Computed values

DFT-PBEsol predicts that the (3 1̄ 1) free surface of nickel monoaluminide in Pm3̄m, no. 221 (unreconstructed, vicinal to Al-ended (100), second lowest-energy edge termination in PBEsol at midway chemical potentials, whose least coordinated atom is Al with 6 neighbours, stoichiometric) (remark: not checked against measurements) has a work function of 4.0 eV.
DFT-HSE06 gives a Ga dangling bond (backed by two As and one O) near the interface of Al2O3 on Ga-terminated GaAs(001) (0.5 Å into the GaAs from interface 2, the lower cation-terminated (001) face of GaAs against Al2O3, total charge 0, reaction: among the atoms of Ga• + HCl, a step that breaks Ga-As, O-Al, O-Al and O-H and forms Ga-H, Al-O and O-Al) (remark: one path at one site in one model; an end point may not be fully relaxed; may include a change elsewhere in the stack; not checked against measurements) a reaction energy from separated reactants to separated products of 0.92 eV.
r²SCAN on r²SCAN+rVV10 geometries predicts that a Cl atom (in Cl3Hf; bonded to Hf; accepting an H bond from O) of the adsorbed product of the step O-H* + HfCl4 → O-HfCl3* + HCl on hydroxylated (010) face of beta-Ga₂O₃ bearing 5.8 terminal and 5.8 bridging OH groups per square nanometer (adsorption density 0.73 nm⁻²) (remark: the product may have lower forms) has a Bader charge of Cl (ground state) of -0.67 e, a Bader charge of Cl (with the core hole, counting its charge) of 0.04 e and an adsorbate's gain of Bader electrons with the core hole (which overstates the charge transfer) of 0.21.
PBE0-D3(BJ) on r²SCAN+rVV10 geometries gives one Cl2 molecule in carbon-bridged OSG (SiCOH) with bridging CH₂:O = 1:3 (model Si₃₂C₁₆O₄₈H₃₂) (remark: not checked against measurements; the glass is a bond-switching model; for the intact gas, which may also react with the glass; may be too low, as a cell with no path isn't counted; in some cells one of the path's saddles is unconfirmed, so the barrier may be too low) a barrier to permeation (highest point of the easiest path through the glass, relative to the free gas, median over 2 cells) of 2.34 eV and a barrier to diffusion (highest point of the easiest path through the glass, relative to the lowest site, median over 2 cells) of 2.82 eV.
DFT-r2SCAN gives an In atom (bonded to 5 O at 2.03 to 2.28 Å) in low-density amorphous InGaZnO₄ (5.24 g/cm³) (quenched structure 6, no defects) (remark: such values missed their lab check, which had only other elements; a learned potential made the glass) a quadrupole coupling C_Q of ¹¹⁵In of -387 MHz and a field-gradient asymmetry η of 0.36.
r²SCAN+rVV10 gives AlEt3 adsorbed on a free monolayer of WSe2 (coverage 0.66 per nm², intact) (remark: not checked against measurements; counts from the monomer, though the vapour can be largely dimers) an adsorption energy (negative if bound) of -0.75 eV.
B3LYP-D4/C-PCM gives the first intermediate in the aqueous oxidation of the Si-Si bond of SiHF2-SiH3 (a cluster model of silicon) by HO2⁻ (3 further explicit waters, etchant at 1 mol/L, multistep oxidation; at this point: adduct) a Si-Si distance (bond to the leaving group) of 2.347 Å, a Si-O distance (new bond) of 1.998 Å and an angle between the new bond and the bond to the leaving group of 90 degrees.
harmonic transition-state theory on r²SCAN+rVV10//rev-vdW-DF2 gives the reaction Rh(Me-amd)(CO)* → Rh(CO)* + Me-amd* on Al/Rh-terminated RhAl(110) (Me-amd: N,N'-dimethylacetamidinate) (remark: the same calculation in rev-vdW-DF2 missed its lab check on barriers) a log10 of the forward rate constant in s⁻¹ (200 °C) of 10.1, a log10 of the forward rate constant in s⁻¹ (300 °C) of 10.9, a log10 of the forward rate constant in s⁻¹ (400 °C) of 11.4 and a log10 of the backward rate constant in s⁻¹ (300 °C, per site at unit coverages) of 13.1.